## H12Si108 model of a-Si:H with 10% H, reaction Si-H + CH3OH → Si-OCH3 + H2 of one molecule with one Si-H bond, at one 1.49 Å bond picked for a low product, with the attacked Si bonded to 1 H and 3 Si, and the leaving H to 1 Si, with the molecule beside it, before it reacts
r2SCAN+rVV10 results
remark: a learned potential made the glass
distance between the attacked Si and the leaving H: 1.49 angstrom
separation between the Si under attack and the incoming molecule's O: 3.69 angstrom
distance of the transferred hydrogen atom from the molecule's oxygen atom: 0.97 angstrom
r(H···H) between the transferring and leaving atoms: 2.04 angstrom